DFT results

TiN/AlN/GaN heterostructure at a strain of +0% with a nine-monolayer AlN barrier and In in channel plane 6 / PBEsol (remark: planes in order from the GaN) / sheet carrier concentration: 18.5 10¹²/cm² / average barrier height: 1.77 eV / min. buckling of a nitride atomic layer: 0.56 Å / 2DEG depth: 11.6 Å / energy splitting between quantized subbands: 0.700 eV
NbN on GaN with an interlayer of nine aluminum nitride planes followed by one indium nitride plane (strain +0.1%, indium in plane no. 5 of the channel) / PBEsol (remark: planes in order from the GaN) / sheet carrier concentration: 18.4 10¹²/cm² / average barrier height: 1.88 eV / min. buckling of a nitride atomic layer: 0.56 Å / 2DEG depth: 9.63 Å / energy splitting between quantized subbands: 0.862 eV